First-principles data

We ran r2SCAN on ZrFe6Ge4 (R-3m) and found that its bulk modulus is 148 GPa.

When Y2CaTe4 (C2/m) is calculated with HSE06, the volume is 35.2 Å³/atom.